Computed values

r2SCAN, static, by perturbation theory gives BiO(IO3) (space group Pca21) a powder's static d of 8.87 pm/V and a static d for like polarisations in the best direction of 15.11 pm/V.

r2SCAN, static, by perturbation theory gives TlMoO3(IO3) (space group Pna21) a powder's static d of 6.67 pm/V and a static d for like polarisations in the best direction of 10.67 pm/V.

r2SCAN, static, by perturbation theory predicts that BaAlH$_{5}$ (space group P2$_{1}$, No. 4) has a powder's static d of 2.31 pm/V and a static d for like polarisations in the best direction of 3.65 pm/V.

r2SCAN, static, by perturbation theory gives KH2AsO4 (space group Fdd2) a powder's static d of 0.39 pm/V and a static d for like polarisations in the best direction of 0.68 pm/V.

r2SCAN, static, by perturbation theory gives wurtzite LiBr a powder's static d of 0.25 pm/V and a static d for like polarisations in the best direction of 0.61 pm/V.

r2SCAN, static, by perturbation theory gives Cs$_{2}$Pb$_{2}$O$_{3}$ (space group R3m, No. 160) a powder's static d of 7.14 pm/V and a largest static d for like polarisations of 9.00 pm/V.

r2SCAN, static, by perturbation theory gives Zn$_{3}$SeS$_{2}$ (space group R3m, No. 160) a powder's static d of 7.69 pm/V and a static d for like polarisations in the best direction of 14.89 pm/V.

r2SCAN, static, by perturbation theory gives KSb$_{3}$O$_{4}$I$_{2}$ (space group P1, No. 1) a powder's static d of 11.34 pm/V and a static d for like polarisations in the best direction of 18.11 pm/V.

r2SCAN, static, by perturbation theory predicts that SnCO3 (space group R3m) has a powder's static d of 8.79 pm/V and a static d for like polarisations in the best direction of 13.14 pm/V.

r2SCAN, static, by perturbation theory gives Ca(IO$_{3}$)(OH) (space group P1, No. 1) a powder's static d of 4.58 pm/V and a largest static d for like polarisations of 7.97 pm/V.

r2SCAN, static, by perturbation theory gives PbTeO$_{3}$ (space group Cc, No. 9) a powder's static d of 3.62 pm/V and a static d for like polarisations in the best direction of 5.53 pm/V.

r2SCAN, static, by perturbation theory predicts that CsNbMoO6 (space group Cc) has a powder's static d of 8.69 pm/V and a static d for like polarisations in the best direction of 12.69 pm/V.

r2SCAN, static, by perturbation theory gives wurtzite AlP a powder's static d of 8.13 pm/V and a static d for like polarisations in the best direction of 15.95 pm/V.

r2SCAN, static, by perturbation theory predicts that VO$_{2}$F (space group Cc, No. 9) has a powder's static d of 25.16 pm/V and a static d for like polarisations in the best direction of 49.91 pm/V.

r2SCAN, static, by perturbation theory predicts that SnNbO$_{3}$F (space group Cc, No. 9) has a powder's static d of 9.63 pm/V and a largest static d for like polarisations of 18.77 pm/V.

r2SCAN, static, by perturbation theory gives Sr2Pb2BrCl7 (space group Pm) a powder's static d of 2.92 pm/V and a largest static d for like polarisations of 4.29 pm/V.